At the r²SCAN level, tetragonal Mg2ScZr (No. 99) (remark: metallic, and in good metals electrons carry most of the heat) shows a Pugh ratio (K/G) of 1.42, a speed of sound (longitudinal) of 5.73 km/s, a sound velocity vT (shear mode) of 3.45 km/s, an average sound speed v_avg of 3.82 km/s, a Debye temperature θD of 399 K and a lower limit of lattice thermal conductivity of 0.87 W m⁻¹ K⁻¹.
According to r²SCAN, orthorhombic FeIrZr (No. 74) (remark: metallic, and in good metals electrons carry most of the heat) has a Pugh ratio (K/G) of 2.18, a speed of sound (longitudinal) of 5.19 km/s, a sound velocity vT (shear mode) of 2.77 km/s, an average sound speed v_avg of 3.09 km/s, a Debye temperature θD of 367 K and a lower limit of lattice thermal conductivity of 0.95 W m⁻¹ K⁻¹.
At the r²SCAN level, Na3OsO4(OH)2 (P21/m) shows a Pugh ratio (K/G) of 2.24, a speed of sound (longitudinal) of 3.98 km/s, a sound velocity vT (shear mode) of 2.11 km/s, an average sound speed v_avg of 2.35 km/s, a Debye temperature θD of 311 K and a lower limit of lattice thermal conductivity of 0.90 W m⁻¹ K⁻¹.
According to r²SCAN, tetragonal Au4MgSc5 (No. 123) (remark: metallic, and in good metals electrons carry most of the heat) has a Pugh ratio (K/G) of 2.35, a speed of sound (longitudinal) of 4.01 km/s, a sound velocity vT (shear mode) of 2.09 km/s, an average sound speed v_avg of 2.34 km/s, a Debye temperature θD of 256 K and a lower limit of lattice thermal conductivity of 0.62 W m⁻¹ K⁻¹.
According to r²SCAN, La2CuInS5 (Cmc21) has a Pugh ratio (K/G) of 2.25, a speed of sound (longitudinal) of 5.03 km/s, a sound velocity vT (shear mode) of 2.66 km/s, an average sound speed v_avg of 2.97 km/s, a Debye temperature θD of 318 K and a lower limit of lattice thermal conductivity of 0.74 W m⁻¹ K⁻¹.
At the r²SCAN level, monoclinic BCsO11P2Zn4 (No. 11) shows a Pugh ratio (K/G) of 2.96, a speed of sound (longitudinal) of 4.32 km/s, a sound velocity vT (shear mode) of 2.09 km/s, an average sound speed v_avg of 2.34 km/s, a Debye temperature θD of 285 K and a lower limit of lattice thermal conductivity of 0.79 W m⁻¹ K⁻¹.
At the r²SCAN level, Hf4PS5 (C2/m) (remark: metallic, and in good metals electrons carry most of the heat) shows a Pugh ratio (K/G) of 1.59, a speed of sound (longitudinal) of 4.55 km/s, a sound velocity vT (shear mode) of 2.66 km/s, an average sound speed v_avg of 2.95 km/s, a Debye temperature θD of 321 K and a lower limit of lattice thermal conductivity of 0.73 W m⁻¹ K⁻¹.
At the r²SCAN level, orthorhombic CsF5Pd2 (No. 74) shows a Pugh ratio (K/G) of 3.06, a speed of sound (longitudinal) of 3.27 km/s, a sound velocity vT (shear mode) of 1.56 km/s, an average sound speed v_avg of 1.75 km/s, a Debye temperature θD of 202 K and a lower limit of lattice thermal conductivity of 0.53 W m⁻¹ K⁻¹.